First-principles data

D022-TiGa3; the RPA on formation and cohesion (on r2SCAN's orbitals); E_coh (RPA) 3.58 eV per atom